crystal, functional, "d(F_ads–Mo_surf), shortest [Å]", "d(P_ads–Mo_surf), shortest [Å]", length of the longest F-P bond within the adsorbed species [Å]
PF3 on Mo(110), rev-vdW-DF2, 2.46, 2.33, 1.67